Computed values

At the LDA level, antifluorite potassium telluride (under +2.25% shear between [001] and [110]) shows an energy relative to the unstrained cell of 0.462 meV/atom and a shear stress of 0.165 GPa.
At the PET-OMat-S (machine-learned potential) level, GaAl2N3 (P3m1) (+0.75% (10-10) biaxial strain) shows an energy relative to the unstrained cell of 1.460 meV/atom and a mean in-plane stress, positive in tension of 2.865 GPa.
At the PBEsol level, SnSi2Ge3 (I-4m2) (+2% (001) biaxial strain) shows an energy relative to the unstrained cell of 6.724 meV/atom and a mean in-plane stress, positive in tension of 2.294 GPa.
At the PBE+D3(BJ) level, SnO (Pmn21) (+1% uniaxial strain along [001]) shows an energy relative to the unstrained cell of -0.022 meV/atom and a uniaxial stress, positive in tension of 0.114 GPa.
At the PET-MAD-S 1.6 (machine-learned potential) level, PdNi3Ge2Si2 (Pm) (+2% biaxial strain in the (001) plane, other dimensions held) shows an energy relative to the unstrained cell of 10.45 meV/atom and a mean in-plane stress, positive in tension of 6.064 GPa.
According to MACE-MPA-0 (machine-learned potential), ordered In0.75Ga0.25As (P-43m) (-0.8% axial strain in the [111] direction) has an energy relative to the unstrained cell of 0.470 meV/atom and a uniaxial stress, positive in tension of -0.666 GPa.
At the PBE level, Ag2PdP2O7 (C2/c) (-2% biaxial strain in the (010) plane) shows an energy relative to the unstrained cell of 3.147 meV/atom and a mean in-plane stress, positive in tension of -1.625 GPa.
According to MACE-MPA-0 (machine-learned potential), orthorhombic Ti3Sn (+2% (010) biaxial strain) has an energy relative to the unstrained cell of 3.309 meV/atom and a mean in-plane stress, positive in tension of 1.638 GPa.
According to PET-OMat-S (machine-learned potential), Cd2Hg3Se2Te3 (Imm2) (+1.5% (001) biaxial strain) has an energy relative to the unstrained cell of 1.689 meV/atom and a mean in-plane stress, positive in tension of 0.515 GPa.
According to EAM (force field), TaNiAl2 (I-4m2) (+3% strain along [110], no Poisson relaxation) (remark: doubtful: it relaxed to a cell whose proportions differ from the given one's by over 8%) has an energy relative to the unstrained cell of 7.638 meV/atom and a uniaxial stress, positive in tension of 5.024 GPa.
At the PET-OMAD-S+D3(BJ) (machine-learned potential) level, O3-sodium cobalt oxide (+0.8% axial strain in the [1-100] direction) shows an energy relative to the unstrained cell of 0.487 meV/atom and a uniaxial stress, positive in tension of 2.154 GPa.
At the PBEsol level, a sheet of GaTe (+0.75% uniaxial strain along a shortest lattice vector) shows an energy relative to the unstrained cell of 0.285 meV/atom and a uniaxial stress, positive in tension of 0.431 N/m.